Simulation summary

compound & space group & system & method & remark & work function [eV] & measured \\
\hline
intermetallic MgZrCo(001) slab & Cmcm & 11.9 Å slab & r2SCAN+rVV10 & - & 3.79 & - \\
gold indium antimonide (Au$_{3}$In$_{4}$Sb$_{2}$) & Immm & (010) face, 9.4 Å slab & DFT-r2SCAN & - & 4.48 & - \\
Ta3Cr & P4/mmm & (110) surface, 4.5 Å film & DFT-HSE06 & - & 4.55 & - \\
molybdenum ruthenium germanide (MoRuGe$_{4}$) & P2$_{1}$/m & (100) face, 12.6 Å slab & OFR2 & - & 4.55 & - \\
intermetallic LaAu$_{2}$ & - & (110)-oriented film, thickness of about 8 Å, with substitution of the outermost Au by Pt & DFT-r2SCAN & - & 3.45 & - \\
intermetallic Ti$_{5}$Pd$_{3}$(110) slab & P4/mmm & 10.2 Å slab & vdW-DF2 & - & 3.75 & - \\
barium silver nitride (Ba$_{4}$Ag$_{2}$N) & P2$_{1}$/m & (010) face, 7.7 Å slab & DFT-PBEsol & doubtful: the cells may differ in a second way, such as a distortion that only some of them made, so their differences needn't come from the stated change & 2.26 & - \\
intermetallic ScZr$_{2}$Rh$_{4}$Zn(11$\bar{2}$0) slab & R$\bar{3}$m & 11.2 Å slab & DFT-r2SCAN & - & 4.17 & - \\
intermetallic ZrTi$_{2}$In$_{5}$(100) slab & I4/mmm & 6.4 Å slab & DFT-HSE06 & - & 4.18 & - \\
tantalum niobium silver sulfide (TaNbAgS$_{4}$) & - & freestanding sheet & TM & doubtful & 5.77 & - \\
intermetallic Nb$_{2}$W$_{3}$Mo$_{4}$(11$\bar{2}$0) slab & P$\bar{3}$m1 & 8.9 Å slab & DFT-HSE06 & - & 4.59 & - \\
intermetallic IrCo(001) slab & I4$_{1}$/amd & 9.3 Å slab & DFT-r2SCAN & doubtful & 5.08 & - \\
V$_{2}$O$_{3}$ (vanadium sesquioxide) & R$\bar{3}$ & (11$\bar{2}$0) face, 9.5 Å slab & DFT-PBEsol & - & 4.49 & V2O3 (R-3c): work function 4.9 eV (photoemission spectroscopy) \\
TaMoO4 & Cmmm & (100) surface, 13.9 Å film & DFT-r2SCAN & - & 4.30 & - \\
Ba4Zn2In & R-3m & (10-11) surface, 14.6 Å film & DFT-PBEsol & - & 2.36 & - \\
tantalum nickel silicide (TaNiSi) & P$\bar{6}$2m & (10$\bar{1}$0) face, 10.6 Å slab & DFT-PBEsol & - & 4.01 & - \\
Bi5Se8 & F-43m & (001) surface, 11.9 Å film & r2SCAN+D4+SOC & - & 5.35 & - \\
magnesium copper arsenide (MgCuAs) & P6$_{3}$mc & (10$\bar{1}$0) face, 17.7 Å slab & DFT-r2SCAN & doubtful & 4.53 & - \\
tantalum tungsten molybdenum sulfide (Ta$_{2}$WMo$_{2}$S$_{10}$) & Cm & freestanding sheet, 1 layer thick & HISS & - & 6.21 & - \\
MgPt2In & I4/mmm & (100) surface, 6.2 Å film & r2SCAN+rVV10 & - & 4.25 & - \\
Nb$_{2}$C (diniobium carbide) & P$\bar{3}$m1 & (10$\bar{1}$0) face, 13.5 Å slab & DFT-r2SCAN & - & 3.24 & - \\
CrGeO$_{4}$(110) slab & I4$_{1}$md & 8.8 Å slab & DFT (LDA) & - & 6.72 & - \\
intermetallic ScPdGa(11$\bar{2}$0) slab & P$\bar{6}$m2 & 8.7 Å slab & r2SCAN+SOC & - & 4.29 & - \\
platinum boride (Pt$_{2}$B) & Fddd & (010) face, 10.7 Å slab & DFT-r2SCAN & - & 5.38 & - \\
manganese cobalt silicide (Mn$_{5}$Co$_{6}$Si) & Immm & (001) face, 17.8 Å slab & DFT-r2SCAN & - & 4.63 & - \\
molybdenum rhodium phosphide (MoRhP) & Pnma & (010) face, 7.8 Å slab & DFT-r2SCAN & - & 4.72 & - \\
IrCoGa2 & P4/mmm & (110) surface, 6.3 Å film & DFT-r2SCAN & - & 4.76 & - \\
Sc4Co2Cu & R-3m & (0001) surface, 21.1 Å film & DFT-PBEsol & - & 2.81 & - \\
HgTl$_{2}$SiTe$_{4}$(001) slab & I$\bar{4}$2m & 17.5 Å slab & DFT-r2SCAN & - & 5.23 & - \\
LaCuIn2 & - & (001) film, about 11 Å thick (on the ordered crystal's own axes) & DFT (LDA) & - & 4.19 & - \\
intermetallic Zn$_{2}$InAl$_{2}$(100) slab & I4/mmm & 4.0 Å slab & DFT-r2SCAN & doubtful & 4.08 & - \\
Ag2Zn3Ga2 & C2/m & (100) surface, 4.3 Å film & DFT (LDA) & - & 4.53 & - \\